uncovered (111) face of copper, surface Cu atom (bonded to H and 9 Cu, and to Al of the adsorbate; 0.1 Å above the adsorbate-free surface's top heavy atom; one of 2 alike) beside intact adsorbed AlH3(NMe3), adsorbate coverage of 1.14 per nm² by RPBE ΔSCF on r2SCAN+rVV10 geometries (remark: its lab check passed, but had no case like this; at best metastable, as a reacted form is lower) => EB(Cu 2p3/2) (EF = 0, calibrated to one experimental line) 933.25 eV, Cu 2p3/2 BE shift from the substrate signal 0.44 eV